When neutral Sc_Hf in tetragonal intermetallic Sc3HfCu2 (#123) (24 atoms per supercell) is calculated with hybrid DFT (HSE06), the density of states within about 0.4 eV of the Fermi energy is 0.731 states/eV per atom.
When Cl_O (site 1 of 4) in orthorhombic barium ruthenium oxide (Ba4Ru3O10) (#64) (substituted fraction x = 1/20) is calculated with DFT (r2SCAN), the density of states within about 0.4 eV of the Fermi energy is 0.340 states/eV per atom, the spin polarization P close to the Fermi level is -46.32 %, the M_tot per cell is 7 Bohr magnetons and the maximum local spin moment is 1.073 Bohr magnetons.
When Fe substituting for Mo in W3MoSi8 (P4/mmm) (1 in 4) is calculated with BEEF-vdW, the density of states within about 0.4 eV of the Fermi energy is 0.143 states/eV per atom, the spin polarization P close to the Fermi level is 9.62 %, the M_tot per cell is 1.548 Bohr magnetons and the maximum local spin moment is 1.400 Bohr magnetons.
When neutral Ga_Pt in tetragonal intermetallic Ir3PtGa4 (#123) (32 atoms per supercell) is calculated with DFT-PBEsol, the density of states within about 0.4 eV of the Fermi energy is 0.328 states/eV per atom.
When a neutral Cu vacancy (4-fold site) in Sr2Cu3Se2O2 (I4/mmm) (36-atom cell) is calculated with DFT-PBEsol (remark: doubtful: a missing or small moment may come from starting with too little spin, or none), the density of states within about 0.4 eV of the Fermi energy is 0.295 states/eV per atom.
We ran vdW-DF-cx on monoclinic intermetallic Hf3VZn8 (#8) and found that its density of states within about 0.4 eV of the Fermi energy is 0.698 states/eV per atom, its spin polarization P close to the Fermi level is -19.38 % and its maximum local spin moment is 2.059 Bohr magnetons.
We ran DFT-PBEsol on tetragonal niobium selenide (Nb5Se4) (#87) and found that its density of states within about 0.4 eV of the Fermi energy is 0.537 states/eV per atom.
When S_B (site 2 of 3) in orthorhombic hafnium iron boride (HfFeB4) (#65) (substituted fraction x = 1/16) is calculated with DFT (r2SCAN), the density of states within about 0.4 eV of the Fermi energy is 0.350 states/eV per atom.
We ran hybrid DFT (HSE06) on neutral Sn_In in rhombohedral nickel indium tin sulfide (Ni3InSnS2) (#166) (28 atoms per supercell) and found that its density of states within about 0.4 eV of the Fermi energy is 0.279 states/eV per atom.
We ran DFT (r2SCAN) on a neutral P vacancy (site 2 of 2) in Y8P3S4 (C2/m) (30-atom cell) and found that its density of states within about 0.4 eV of the Fermi energy is 0.402 states/eV per atom.
When tetragonal barium manganese nickel phosphide (BaMnNiP2) (#119) is calculated with DFT-PBEsol, the density of states within about 0.4 eV of the Fermi energy is 0.612 states/eV per atom.
When Ca2Pd6Ge3 (P31m) is calculated with hybrid DFT (HSE06), the density of states within about 0.4 eV of the Fermi energy is 0.361 states/eV per atom.